Formula  Symmetry  Functional  Result
MoTaN  P4/nmm  r2SCAN meta-GGA  mass density 13.06 g/cc; energy relative to the most stable decomposition products 17 meV atom⁻¹; atomization energy per atom 6.98 eV atom⁻¹; DOS(EF) 0.24 per eV per atom
Zr₂CeGeO₈  I4̄2m  r²SCAN+rVV10  mass density 6.20 g/cc; energy relative to the most stable decomposition products 41 meV atom⁻¹; atomization energy per atom 6.89 eV atom⁻¹
OsAs₄  C2/m  r2SCAN meta-GGA  mass density 8.28 g/cc; energy relative to the most stable decomposition products 43 meV atom⁻¹; atomization energy per atom 4.05 eV atom⁻¹
GaLi₃Cs₂O₄  Ibam  r2SCAN meta-GGA  mass density 4.70 g/cc; energy relative to the most stable decomposition products -26 meV atom⁻¹; atomization energy per atom 3.95 eV atom⁻¹
NbCuTe₂  P2₁/m  r2SCAN meta-GGA  mass density 7.53 g/cc; energy relative to the most stable decomposition products 24 meV atom⁻¹; atomization energy per atom 4.12 eV atom⁻¹; DOS(EF) 0.34 per eV per atom
V₅CuO₁₂  C2  r²SCAN+U  mass density 3.56 g/cc; energy relative to the most stable decomposition products 23 meV atom⁻¹
BiTi₃  Cmcm  r2SCAN meta-GGA  mass density 7.78 g/cc; energy relative to the most stable decomposition products 38 meV atom⁻¹; atomization energy per atom 4.24 eV atom⁻¹; DOS(EF) 0.89 per eV per atom
Cr₃CoMg₂S₈  R3̄m  r2SCAN meta-GGA  mass density 3.37 g/cc; energy relative to the most stable decomposition products 37 meV atom⁻¹; atomization energy per atom 4.13 eV atom⁻¹